{"compound": "indium(III) antimonide-I", "system": "substitutional Pd on the In site, with the pure elements as reservoirs", "method": "HSE06", "remark": "an unsure finite-size correction; a hybrid suits this metal reservoir poorly; not checked against measurements", "formation energy with Fermi level in mid gap [eV]": 1.25, "most stable charge with Fermi level in mid gap [e]": 0.00, "formation energy with Fermi level at valence band top (charge 0) [eV]": 1.25}
{"compound": "Zn4SeS3", "space_group": "P-43m, cubic", "system": "substitutional Cl on the S site, an ordered alloy, with the pure elements as reservoirs", "method": "rev-vdW-DF2 with HSE06 band edges", "remark": "not checked against measurements", "formation energy with Fermi level in mid gap [eV]": 0.03, "most stable charge with Fermi level in mid gap [e]": 1}
{"compound": "zircon-type ZrSiO4", "system": "Ru interstitial, with the pure elements as reservoirs", "method": "r2SCAN with HSE06 band edges", "remark": "a lower state may be missing; not checked against measurements", "formation energy with Fermi level in mid gap [eV]": 4.83, "most stable charge with Fermi level in mid gap [e]": 2}
{"compound": "magnesium zinc oxide (MgZnO2)", "space_group": "Pmc2_1, orthorhombic", "system": "substitutional Ba on the Zn site, an ordered alloy, with the pure elements as reservoirs", "method": "rev-vdW-DF2 with HSE06 band edges", "remark": "not converged with the cell's size; not checked against measurements", "formation energy with Fermi level in mid gap [eV]": -0.49, "most stable charge with Fermi level in mid gap [e]": 0.00}
{"compound": "indium aluminum arsenide (InAl3As4)", "space_group": "P-43m, cubic", "system": "substitutional Er on the In site, an ordered alloy, with the pure elements as reservoirs", "method": "HSE06", "remark": "the guest's 4f shell is frozen; not checked against measurements", "formation energy with Fermi level in mid gap [eV]": -0.83, "most stable charge with Fermi level in mid gap [e]": 0.00, "formation energy with Fermi level at valence band top (charge 0) [eV]": -0.83}
{"compound": "1T-hafnium disulphide", "space_group": "P-3m1, trigonal", "system": "substitutional Gd on the Hf site, with the pure elements as reservoirs", "method": "rev-vdW-DF2 with HSE06 band edges", "remark": "the guest's 4f shell is frozen; not checked against measurements", "formation energy with Fermi level in mid gap [eV]": 0.09, "most stable charge with Fermi level in mid gap [e]": -1}
{"compound": "Al7BN8", "space_group": "Cm, monoclinic", "system": "substitutional Si on the N site, an ordered alloy, on the 2a site with 1 B + 3 Al neighbours at a mean 1.83 Å, with the pure elements as reservoirs", "method": "r2SCAN with HSE06 band edges", "remark": "an unsure finite-size correction; not checked against measurements", "formation energy with Fermi level in mid gap [eV]": 8.29, "most stable charge with Fermi level in mid gap [e]": 3}
{"compound": "BiSbTe3", "space_group": "P2/m, monoclinic", "system": "substitutional Ru on the Bi site, an ordered alloy, with the pure elements as reservoirs", "method": "r2SCAN+rVV10 with HSE06 band edges", "remark": "an unsure finite-size correction; not checked against measurements", "formation energy with Fermi level in mid gap [eV]": 0.98, "most stable charge with Fermi level in mid gap [e]": -1}
{"compound": "luzonite Ga3AlAs4", "space_group": "P-43m", "system": "Cu on Al's site, an ordered alloy, with the pure elements as reservoirs", "method": "r2SCAN with HSE06 band edges", "remark": "not checked against measurements", "formation energy with Fermi level in mid gap [eV]": 1.96, "most stable charge with Fermi level in mid gap [e]": -1}
{"compound": "Ta3N5", "space_group": "Cmcm", "system": "K on Ta's site, on the 8f site with 6 N neighbours at a mean 2.09 Å, with the pure elements as reservoirs", "method": "r2SCAN with HSE06 band edges", "remark": "not converged with the cell's size; not checked against measurements", "formation energy with Fermi level in mid gap [eV]": 7.23, "most stable charge with Fermi level in mid gap [e]": 2}
{"compound": "clausthalite (lead(II) selenide)", "system": "O interstitial, with the pure elements as reservoirs", "method": "HSE06", "remark": "a lower state may be missing; not checked against measurements", "formation energy with Fermi level in mid gap [eV]": -0.11, "most stable charge with Fermi level in mid gap [e]": -2, "formation energy with Fermi level at valence band top (charge 0) [eV]": 0.13, "formation energy with Fermi level at valence band top (charge -2) [eV]": 0.61}
{"compound": "magnesium zinc selenide (MgZn7Se8)", "space_group": "F-43m, cubic", "system": "substitutional Sr on the Mg site, an ordered alloy, with the pure elements as reservoirs", "method": "rev-vdW-DF2 with HSE06 band edges", "remark": "not converged with the cell's size; not checked against measurements", "formation energy with Fermi level in mid gap [eV]": 0.24, "most stable charge with Fermi level in mid gap [e]": 0.00}